Calculated properties

Calculations on Pt substituting for Cr (site 2 of 3) in Cr2Se3 (P-31c) (1 in 16) with HISS yield a net spin magnetic moment per cell of 46 μ_B and a largest single-site spin moment (m_max) of 3.271 μ_B.
Calculations on a substitutional silicon impurity at the boron site (Si(B)) (site 1 of 2) in Al3InB2As6 (P1, No. 1) (1 in every 4 substituted) with HSEsol (remark: doubtful) yield a net spin magnetic moment per cell of 0.000 μ_B and a largest single-site spin moment (m_max) of 0.000 μ_B.
Calculations on a substitutional selenium impurity at the chlorine site (Se(Cl)) in CrNa3Cl6 (P-31c, No. 163) (1 in every 24 substituted) with r2SCAN+rVV10 (remark: doubtful) yield a net spin magnetic moment per cell of 11 μ_B and a largest single-site spin moment (m_max) of 2.832 μ_B.
With hybrid DFT (HSE06), we obtain for a neutral sulfur-on-phosphorus antisite (S(P)) in UPS (P4/nmm, No. 129) (24-atom supercell) a net spin magnetic moment per cell of 18.58 μ_B and a largest single-site spin moment (m_max) of 2.153 μ_B.
With hybrid DFT (HSE06), we obtain for In substituting for Pb in Rb2CdPb (Cmcm) (1 in 8) a net spin magnetic moment per cell of 1 μ_B.
With DFT (PBEsol), we obtain for a substitutional tin impurity at the bismuth site (Sn(Bi)) in BiCoAsO5 (P-1, No. 2) (1 in every 4 substituted) a net spin magnetic moment per cell of 13 μ_B and a largest single-site spin moment (m_max) of 2.618 μ_B.
Calculations on a neutral vacancy on the aluminum sublattice (V(Al)) (next to 3 As and 1 Sb) in Al3AsSb2 (P63mc, No. 186) (48-atom supercell) with DFT (PBEsol) (remark: doubtful: the moment doesn't fit the electron count, so bands are partly filled on this k-mesh) yield a net spin magnetic moment per cell of 0.777 μ_B and a largest single-site spin moment (m_max) of 0.099 μ_B.
Calculations on a substitutional silicon impurity at the nitrogen site (Si(N)) (site 1 of 2) in orthorhombic zinc germanium dinitride (1 in every 16 substituted) with DFT (r2SCAN) yield a net spin magnetic moment per cell of 1 μ_B and a largest single-site spin moment (m_max) of 0.246 μ_B.
With EV93, we obtain for a neutral tin-on-iodine antisite (Sn(I)) (4-fold site) in SnTl2HgI4 (C2/m, No. 12) (24-atom supercell) (remark: doubtful) a net spin magnetic moment per cell of 0.993 μ_B and a largest single-site spin moment (m_max) of 0.251 μ_B.
Calculations on a substitutional phosphorus impurity at the selenium site (P(Se)) (site 4 of 7) in Sn3TiSSe7 (P3m1, No. 156) (1 in every 28 substituted) with DFT (r2SCAN) (remark: doubtful: the moment doesn't fit the electron count, so bands are partly filled on this k-mesh) yield a net spin magnetic moment per cell of 0.778 μ_B and a largest single-site spin moment (m_max) of 0.163 μ_B.
Calculations on a substitutional barium impurity at the rubidium site (Ba(Rb)) in ZrAg2Rb2Se2Te2 (C2, No. 5) (1 in every 8 substituted) with DFT (PBEsol) (remark: doubtful) yield a net spin magnetic moment per cell of 0.480 μ_B and a largest single-site spin moment (m_max) of 0.082 μ_B.
With r2SCAN+rVV10, we obtain for a substitutional chromium impurity at the sulfur site (Cr(S)) (site 2 of 3) in HfS3 (hafnium trisulphide) (P21/m, No. 11) (1 in every 24 substituted) (remark: doubtful: the moment doesn't fit the electron count, so bands are partly filled on this k-mesh) a net spin magnetic moment per cell of 4.667 μ_B and a largest single-site spin moment (m_max) of 3.588 μ_B.
With DFT (PBEsol), we obtain for a substitutional barium impurity at the potassium site (Ba(K)) (site 1 of 2) in K2RbCs3Sb2 (P3m1, No. 156) (1 in every 8 substituted) (remark: doubtful: the moment doesn't fit the electron count, so bands are partly filled on this k-mesh) a net spin magnetic moment per cell of 0.750 μ_B and a largest single-site spin moment (m_max) of 0.117 μ_B.
Calculations on a substitutional nickel impurity at the bismuth site (Ni(Bi)) (site 2 of 2) in GeBi4Te7 (P-3m1, No. 164) (1 in every 12 substituted) with DFT (PBEsol) (remark: doubtful: the moment doesn't fit the electron count, so bands are partly filled on this k-mesh) yield a net spin magnetic moment per cell of 1.117 μ_B and a largest single-site spin moment (m_max) of 0.561 μ_B.
With DFT (r2SCAN), we obtain for a neutral vanadium-on-silver antisite in V2FeAg2KO8 (P-3, No. 147) (42-atom supercell) (remark: not the ground state) a net spin magnetic moment per cell of 15 μ_B and a largest single-site spin moment (m_max) of 3.716 μ_B.
Calculations on a substitutional phosphorus impurity at the oxygen site (P(O)) (site 2 of 4) in In3Cu4ScO8 (P2/m, No. 10) (1 in every 16 substituted) with vdW-DF-cx (remark: doubtful: the moment doesn't fit the electron count, so bands are partly filled on this k-mesh) yield a net spin magnetic moment per cell of 0.885 μ_B and a largest single-site spin moment (m_max) of 0.277 μ_B.
Calculations on a neutral vanadium-on-silver antisite in V2FeAg2RbO8 (P-3, No. 147) (42-atom supercell) with DFT (r2SCAN) (remark: not the ground state) yield a net spin magnetic moment per cell of 15 μ_B and a largest single-site spin moment (m_max) of 3.717 μ_B.
Calculations on a neutral indium-on-nickel antisite (In(Ni)) (site 1 of 2) in In2Ni3Co3 (Amm2, No. 38) (32-atom supercell) with DFT (PBEsol) (remark: doubtful) yield a net spin magnetic moment per cell of 16.23 μ_B.
With mBJ, we obtain for a neutral vacancy on the iodine sublattice (V(I)) in LiIO3 (lithium iodate) (P3, No. 143) (30-atom supercell) a net spin magnetic moment per cell of 1 μ_B and a largest single-site spin moment (m_max) of 0.133 μ_B.
Calculations on F substituting for O (next to 2 Ge) in YAlGeO5 (Pbam) (1 in 20) with N12 (remark: doubtful: the moment doesn't fit the electron count, so bands are partly filled on this k-mesh) yield a net spin magnetic moment per cell of 0.501 μ_B and a largest single-site spin moment (m_max) of 0.072 μ_B.
Calculations on Co substituting for Ti in TiS3 (P21/m) (12.5% Co) with BEEF-vdW (remark: doubtful: the moment doesn't fit the electron count, so bands are partly filled on this k-mesh) yield a net spin magnetic moment per cell of 0.801 μ_B and a largest single-site spin moment (m_max) of 0.382 μ_B.
Calculations on Mo substituting for V in BaHfV2O8 (P-3m1) (1 in 6) with DFT (r2SCAN) yield a net spin magnetic moment per cell of 0.981 μ_B and a largest single-site spin moment (m_max) of 0.137 μ_B.
With DFT (PBEsol), we obtain for a substitutional zinc impurity at the niobium site (Zn(Nb)) in NbLaBa2O6 (C2/m, No. 12) (1 in every 4 substituted) (remark: doubtful) a net spin magnetic moment per cell of 0.282 μ_B and a largest single-site spin moment (m_max) of 0.025 μ_B.
Calculations on a neutral vacancy on the bromine sublattice (V(Br)) in HfBr2I2 (P2/c, No. 13) (30-atom supercell) with DFT (PBEsol) yield a net spin magnetic moment per cell of 1 μ_B and a largest single-site spin moment (m_max) of 0.547 μ_B.